Q: What does DFT-r2SCAN give for BaRuSn3 (I4mm)?
A: The minimum ruthenium–tin bond distance d_min is 2.56 Å and the minimum barium–tin bond distance d_min is 3.55 Å.

Q: What does DFT-r2SCAN give for Mg3AgIn4 (C2/m)?
A: The volume-normalised absorption cross-section of a small spherical particle in water over 400–700 nm is 6.4 μm²/μm³ and the volume-normalised absorption cross-section of a small spherical particle in water over 700–1350 nm is 1.7 μm²/μm³.